First-principles data

A two-dimensional structure of trigonal GeSSe (P3m1, no. 156) (4 layers) was studied in PBE+D3(BJ), where its average nearest-neighbor distance ⟨dNN⟩ equals 2.478 angstrom, its geometric thickness (center to center of the outermost atoms) equals 20.48 angstrom and its average spacing between neighboring layers equals 5.858 angstrom.
Neutral V_Ag in orthorhombic Ag2Sr (Imma, no. 74) (24-atom cell) was studied in PBEsol (remark: doubtful: the average over energy may be far from the value at the Fermi level itself, and can even change the other way), where its DOS within ~0.4 eV of EF equals 0.396 states/eV per atom.
Within PBEsol, neutral C_i in rhombohedral CN4Zr5 (R-3m, no. 166) (30-atom cell) is found to have a DOS within ~0.4 eV of EF of 0.304 states/eV per atom.
Within RPBE, the (100) surface of tetragonal AsKMg (P4/nmm, no. 129) (4.6 Å film) is found to have a calculated E_gap of 1.49 eV.
rhombohedral GeO3Ti (R-3, no. 148) was studied in PBEsol, where its E_f equals -2.37 eV atom⁻¹.
Within PET-OMAD-S (machine-learned potential), orthorhombic Ge2Pb3SiSn2 (Fmm2, no. 42) is found to have an atomic volume of 31.8 A^3/atom.
Within WC, cubic Laves phase Pd2Sr (Fd-3m, no. 227) is found to have a DOS within ~0.4 eV of EF of 0.465 states/eV per atom.
Within LDA, a (0001)-oriented slab of Si2Ta (about 9 Å thick, with Sn for the outermost Si) is found to have a DOS within ~0.2 eV of EF of 0.706 states/eV per atom.
Within LDA (VWN), the (11-20) surface of rhombohedral ReRu (R-3m, no. 166) (9.5 Å film) is found to have a calculated E_gap of 0.00 eV.
Within PBEsol, Nb_Hf in rhombohedral AlHf2Zr3 (R32, no. 155) (1 in 8) is found to have a DOS within ~0.4 eV of EF of 0.915 states/eV per atom.
Within r²SCAN, Ta substituting for Ti in C54 TiSi2 (Fddd) (under -3% of biaxial strain in the (010) plane, 1 in 12) is found to have a DOS within ~0.4 eV of EF of 0.304 states/eV per atom.
The (001) surface of fcc Au (12.4 Å film) was studied in r²SCAN, where its work function Φ equals 5.08 eV. Measurements on it find a work function of 5.47 eV (fcc, single crystal, (001) face).
Within PBE, the (11-20) surface of trigonal CrMnTe2 (P-3m1, no. 164) (6.3 Å film) is found to have an average nearest-neighbor distance ⟨dNN⟩ of 2.714 angstrom, a z_max − z_min of the slab's atomic positions of 4.290 angstrom and a smallest interatomic separation of 2.701 angstrom.
monoclinic GePbSe2 (P21/m, no. 11) was studied in rVV10, where its D_calc equals 6.517 g/cc, its average nearest-neighbor distance ⟨dNN⟩ equals 2.855 angstrom, its cell length a equals 4.400 angstrom, its lattice constant b equals 4.198 angstrom, its lattice constant c equals 12.08 angstrom and its conventional unit cell angle β equals 90.54 degrees.
cubic AsCo4Sb3Ti4 (P-43m, no. 215) was studied in PBE, where its bulk modulus B equals 145 GPa.
Within PBE+D3(BJ), orthorhombic Al2B2NP3 (Imm2, no. 44) is found to have an avg. NN distance (P) of 2.022 angstrom.
Ta_W in hexagonal MoSe4W (P-6m2, no. 187) (1 in 4) was studied in PBE+D3(BJ) (remark: doubtful), where its substitution energy E_sub equals -0.65 eV.
Within PBEsol, neutral H_i in rhombohedral PtRh (R-3m, no. 166) (32-atom cell) is found to have a DOS within ~0.4 eV of EF of 1.502 states/eV per atom.
Within PBE, the (010) surface of hexagonal Si2TiW (P-6m2, no. 187) (5.9 Å film) is found to have a DOS within ~0.2 eV of EF of 0.907 states/eV per atom.
The (110) surface of full-Heusler GeMnNi2 (4.0 Å film) was studied in PBEsol, where its surface energy per unit area equals 1.60 J/m^2.
Within optB88-vdW, Cl_N in anti-NiAs-type NNb (1 in 18) is found to have a DOS within ~0.4 eV of EF of 0.232 states/eV per atom.
Within PET-MAD-S 1.6 (machine-learned potential), orthorhombic Ag2BiCs4Sb (Amm2, no. 38) is found to have an E_f of -0.47 eV atom⁻¹.
Within optB88-vdW, Zn_Cd (next to 1 S and 3 Se) in trigonal Cd2SSe (P3m1, no. 156) (1 in 16) is found to have a calculated largest gap near EF of 0.690 eV and a calculated energy of the lowest unoccupied state relative to the highest occupied state of 0.690 eV.
Within PBE, a (11-20)-oriented slab of CY2 (about 7 Å thick, with Lu for the outermost Y) is found to have a work function Φ of 2.91 eV.